| crystal | symmetry | system | method | distance from Ni to its nearest atom (in the bulk, charge 0) [Å] | Löwdin charge of Ni (in the bulk, charge 0) [e] | relaxation volume (in the bulk, charge 0) [Å³] |
|---|---|---|---|---|---|---|
| GaP | F-43m | interstitial Ni at the P core of the perfect 60° dislocation, Burgers vector 1/2⟨110⟩, line along ⟨110⟩, glide plane (111), core structure: glide set, with a 5/7 ring and a single period, one defect per 15.4 Å of line | r²SCAN | 2.26 | 0.52 | 6.0 |